Simulation summary

With HSE, we obtain for orthorhombic TiIrP in Pnma, no. 62 a computed band gap in the presence of spin-orbit coupling of 0.00 eV.